{"compound": "initially bare CoSi2(111), ending in a Si-Co-Si trilayer, after adsorbing 16.4 H per nm²", "system": "removal of one surface atom as CoH(g), 1.10 nm² cell", "method": "rev-vdW-DF2//r2SCAN+rVV10", "remark": "not checked against measurements; an upper bound", "removal energy (at the easiest site found, with any ligands taken from the surface) [eV]": 5.69}
{"compound": "restructured a-Al2O3 with OH groups after adsorption of 5.4 HF molecules per nm²", "system": "removal of one surface atom as H2O(g), surface unit cell of 1.11 nm²", "method": "RPBE//r2SCAN+rVV10", "remark": "not checked against measurements; a rebuilt layer, which a real surface needn't reach; an upper bound; one patch of a glass that a learned potential made", "removal energy (at the easiest site found, with any ligands taken from the surface) [eV]": 0.58}
{"compound": "initially bare RuAl(110), after adsorbing 16.0 Cl per nm²", "system": "removal of one surface atom as Ru(g), 1.00 nm² cell", "method": "r2SCAN+rVV10", "remark": "not checked against measurements; a rebuilt layer, which a real surface needn't reach; an upper bound; r2SCAN+rVV10's magnetism here may be an artefact", "removal energy (at the easiest site found, with any ligands taken from the surface) [eV]": 6.48}
{"compound": "initially bare MgO(100) surface at HCl coverage of 11.4 nm⁻²", "system": "removal of one surface atom as MgCl2(g), surface unit cell of 1.41 nm²", "method": "rev-vdW-DF2//r2SCAN+rVV10", "remark": "not checked against measurements; a rebuilt layer, which a real surface needn't reach; an upper bound", "removal energy (at the easiest site found, with any ligands taken from the surface) [eV]": 2.60}
{"compound": "initially clean Cu(110) after adsorption of 5.6 H atoms per nm²", "system": "removal of one surface atom as CuH(g), surface unit cell of 0.72 nm²", "method": "rev-vdW-DF2//r2SCAN+rVV10", "remark": "not checked against measurements; an upper bound", "removal energy (at the easiest site found, with any ligands taken from the surface) [eV]": 3.41}
{"compound": "initially bare InP(110) surface at HCl coverage of 6.1 nm⁻²", "system": "removal of one surface atom as InCl3(g), surface unit cell of 1.47 nm²", "method": "RPBE//r2SCAN+rVV10", "remark": "not checked against measurements; a rebuilt layer, which a real surface needn't reach; an upper bound", "removal energy (at the easiest site found, with any ligands taken from the surface) [eV]": 1.58}
{"compound": "AlN(0001), with NH2 on three in four of the top Al atoms and NH3 on the rest, after replacing 3.0 NH2 per nm² by Cl", "system": "removal of one surface atom as AlCl3(g), 1.00 nm² cell", "method": "HSE06//r2SCAN+rVV10", "remark": "not checked against measurements; an upper bound; the polar slab has an unscreened field", "removal energy (at the easiest site found, with any ligands taken from the surface) [eV]": 6.66}
{"compound": "initially clean (10-10) surface of GaN after 1.0 N per nm² have each been replaced by 3 Cl", "system": "removal of one surface atom as GaCl3(g), surface unit cell of 0.99 nm²", "method": "rev-vdW-DF2//r2SCAN+rVV10", "remark": "not checked against measurements; an upper bound", "removal energy (at the easiest site found, with any ligands taken from the surface) [eV]": 5.05}
{"compound": "initially bare TiN(100), after adsorbing 22.4 H per nm²", "system": "removal of one surface atom as TiH(g), 0.71 nm² cell", "method": "rev-vdW-DF2//r2SCAN+rVV10", "remark": "not checked against measurements; a rebuilt layer, which a real surface needn't reach; an upper bound", "removal energy (at the easiest site found, with any ligands taken from the surface) [eV]": 7.82}
{"compound": "originally adsorbate-free diamond(100) with rows of non-buckled dimers in 2×1 order, with 4.0 H nm⁻² added by adsorption", "system": "removal of one surface atom as CH4(g), surface unit cell of 1.01 nm²", "method": "HSE06//r2SCAN+rVV10", "remark": "not checked against measurements; an upper bound; r2SCAN+rVV10's magnetism here may be an artefact", "removal energy (at the easiest site found, with any ligands taken from the surface) [eV]": 9.77}
{"compound": "initially bare Al(100), after adsorbing 9.4 Cl per nm²", "system": "removal of one surface atom as AlCl(g), 1.27 nm² cell", "method": "r2SCAN+rVV10", "remark": "not checked against measurements; a rebuilt layer, which a real surface needn't reach; an upper bound", "removal energy (at the easiest site found, with any ligands taken from the surface) [eV]": 2.37}
{"compound": "Si(110), with one H on each top Si atom, after adsorbing 4.8 HF per nm²", "system": "removal of one surface atom as SiF3(g), 1.25 nm² cell", "method": "RPBE//r2SCAN+rVV10", "remark": "not checked against measurements; a rebuilt layer, which a real surface needn't reach; an upper bound", "removal energy (at the easiest site found, with any ligands taken from the surface) [eV]": 2.33}
{"compound": "monolayer MoS2 + 11.5 F/nm² adsorbed", "system": "removal of one surface atom as MoF6(g), surface unit cell of 1.40 nm²", "method": "rev-vdW-DF2//r2SCAN+rVV10", "remark": "not checked against measurements; a rebuilt layer, which a real surface needn't reach; an upper bound; its electronic state is in doubt", "removal energy (at the easiest site found, with any ligands taken from the surface) [eV]": 3.03}
{"compound": "β-Si3N4(0001) slab first terminated by 6.0 F and 6.0 NH per nm², now with 3 additional F in place of each of 0.7 N per nm²", "system": "removal of one surface atom as SiF4(g), surface unit cell of 1.50 nm²", "method": "RPBE//r2SCAN+rVV10", "remark": "not checked against measurements; a rebuilt layer, which a real surface needn't reach; an upper bound", "removal energy (at the easiest site found, with any ligands taken from the surface) [eV]": 2.86}
{"compound": "Br-covered Ge(100) at 6.3 Br atoms/nm², starting from the clean p(2×2) buckled-dimer surface", "system": "removal of one surface atom as GeBr2(g), surface unit cell of 1.28 nm²", "method": "HSE06//r2SCAN+rVV10", "remark": "not checked against measurements; an upper bound", "removal energy (at the easiest site found, with any ligands taken from the surface) [eV]": 3.22}
{"compound": "initially bare Ru(10-10), after adsorbing 6.5 O per nm²", "system": "removal of one surface atom as RuO4(g), 0.92 nm² cell", "method": "RPBE//r2SCAN+rVV10", "remark": "not checked against measurements; an upper bound; r2SCAN+rVV10's magnetism here may be an artefact", "removal energy (at the easiest site found, with any ligands taken from the surface) [eV]": 6.46}
{"compound": "initially bare Si0.5Ge0.5(100), with buckled dimers (p(2×2)), after adsorbing 6.5 Br per nm²", "system": "removal of one surface atom as SiBr4(g), surface unit cell of 1.23 nm²", "method": "HSE06//r2SCAN+rVV10", "remark": "not checked against measurements; an upper bound; one random arrangement of the alloy", "removal energy (at the easiest site found, with any ligands taken from the surface) [eV]": 3.35}
{"compound": "initially clean anatase TiO2(101) after adsorption of 3.4 HF/nm²", "system": "removal of one surface atom as H2O(g), surface unit cell of 1.16 nm²", "method": "rev-vdW-DF2//r2SCAN+rVV10", "remark": "not checked against measurements; a rebuilt layer, which a real surface needn't reach; an upper bound", "removal energy (at the easiest site found, with any ligands taken from the surface) [eV]": 1.00}
{"compound": "HF-modified wurtzite ZnO(10-10) (8.9 molecules/nm² adsorbed on the clean surface)", "system": "removal of one surface atom as H2O(g), surface unit cell of 1.34 nm²", "method": "HSE06//r2SCAN+rVV10", "remark": "not checked against measurements; a rebuilt layer, which a real surface needn't reach; an upper bound", "removal energy (at the easiest site found, with any ligands taken from the surface) [eV]": 0.72}
{"compound": "initially clean Au(100) after adsorption of 11.9 Br atoms per nm²", "system": "removal of one surface atom as AuBr3(g), surface unit cell of 1.34 nm²", "method": "r2SCAN+rVV10", "remark": "not checked against measurements; a rebuilt layer, which a real surface needn't reach; an upper bound", "removal energy (at the easiest site found, with any ligands taken from the surface) [eV]": 2.42}
{"compound": "initially bare amorphous HfO2, after adsorbing 10.0 HF per nm²", "system": "removal of one surface atom as H2O(g), 1.20 nm² cell", "method": "HSE06//r2SCAN+rVV10", "remark": "not checked against measurements; a rebuilt layer, which a real surface needn't reach; an upper bound; one patch of a glass that a learned potential made", "removal energy (at the easiest site found, with any ligands taken from the surface) [eV]": 1.02}
{"compound": "initially clean Pt(111) after adsorption of 7.5 H atoms per nm²", "system": "removal of one surface atom as PtH(g), surface unit cell of 0.80 nm²", "method": "r2SCAN+rVV10", "remark": "not checked against measurements; an upper bound; r2SCAN+rVV10's magnetism here may be an artefact", "removal energy (at the easiest site found, with any ligands taken from the surface) [eV]": 6.32}
{"compound": "restructured a-SiO2 terminated by free OH after adsorption of 4.1 HCl molecules per nm²", "system": "removal of one surface atom as H2O(g), surface unit cell of 1.45 nm²", "method": "RPBE//r2SCAN+rVV10", "remark": "not checked against measurements; a rebuilt layer, which a real surface needn't reach; an upper bound; one patch of a glass that a learned potential made", "removal energy (at the easiest site found, with any ligands taken from the surface) [eV]": 0.28}
{"compound": "Mo(110), with half a layer of O in threefold hollows (2×1), after adsorbing 10.7 F per nm²", "system": "removal of one surface atom as MoO2F2(g), 1.12 nm² cell", "method": "r2SCAN+rVV10", "remark": "not checked against measurements; a rebuilt layer, which a real surface needn't reach; an upper bound", "removal energy (at the easiest site found, with any ligands taken from the surface) [eV]": 1.81}